Compound, Functional, Remark, Thermochemical threshold energy at 0 K [eV]
"dissociative (e,2e) ionization of gas-phase W(PF3) to PF3⁺ and neutral W", CCSD(T)//ωB97X-D3(BJ), "not checked against measurements; includes a large, rough spin-orbit shift; a ground state's spin is unsure", 12.20